Calculated properties

Calculations on GeLuNO2 (Imma) with r²SCAN yield a hole mass (harmonic mean over directions) of 0.727 m_e.

With AM05, we obtain for InIrZnZr (F-43m) (ε_[110] = -1%, uniaxial) a density of states within about 0.2 eV of the Fermi level of 0.212 states/eV per atom and a mean Fermi velocity of 2.622 10⁵ m/s.

Calculations on MoSeTe (P-3m1) with rVV10 yield a density of 7.037 g/cm³, a mean distance to the nearest neighbour of 2.685 Å, a lattice constant a of 3.486 Å, a lattice constant c of 13.57 Å and a mean distance from the Mo site to its 6 nearest neighbours of 2.685 Å.

With GW (G0W0@r²SCAN), we obtain for AgCdGaSSe2 (P1) (lattice parameters set to MgAgGaSe2S values) a calculated band gap of 1.1 eV.

With LDA, we obtain for AsSc2 (P4/nmm) a bulk modulus of 99 GPa.

With HSE, we obtain for NbRu2Ti (P4/mmm) a formation energy of -0.7 eV per atom.

Calculations on Ba4In3Sb4Tl (Cm) with AK13 (remark: doubtful) yield a mean electron effective mass of 0.62 electron masses.

Calculations on Sc3AlSi2 (Immm) (+1.12% shear strain between [100] and [010]) with GGA-PBEsol (remark: without LO-TO splitting) yield a highest zone-center phonon frequency of 378 cm⁻¹.

With r²SCAN, we obtain for Cu3Ni (P4/mmm) a formation energy of 0.0 eV per atom.

With r²SCAN, we obtain for C2GaPTa4 (P-6m2) a density of states within about 0.2 eV of the Fermi level of 0.303 states/eV per atom.

With LDA, we obtain for BaBi2CaMg4Sb2 (Cm) (remark: doubtful) a mean electron effective mass of 0.27 electron masses.

With r²SCAN, we obtain for AgKO2 (C2/c) (under biaxial strain of +1.5% in the (001) plane) a lattice constant a of 6.854 Å, a lattice constant b of 8.641 Å, a lattice constant c of 5.792 Å, a density of 3.687 g/cm³, a mean distance to the nearest neighbour of 2.173 Å and a shortest distance from K to its first shell of neighbours of 2.689 Å.

Calculations on Mo2S4Te2W (Cm) (ε_[010] = -1%, uniaxial) with PET-OMat-S+D3(BJ) (machine-learned potential) yield a volume of 20 Å³ per atom.

With LDA, we obtain for ordered Mg0.75Zn0.25O (Cmmm) (under biaxial strain of -2% in the (001) plane) an energy relative to the unstrained cell of 9.248 meV/atom and a mean in-plane stress, positive in tension of -8.264 GPa.

Calculations on AgGaZr (P-6m2) with GGA-PBEsol yield an elastic constant C13 of 85.11 GPa, an elastic constant C33 of 159.1 GPa, an elastic constant C44 of 61.65 GPa, a Drude plasma energy (mean over directions) of 4.136 eV, a Drude plasma energy (in the basal plane) of 3.068 eV and a Drude plasma energy (along c) of 5.700 eV.

Calculations on Pt3Ru (Pm-3m) with BEEF-vdW (remark: without LO-TO splitting) yield a highest zone-center phonon frequency of 182 cm⁻¹.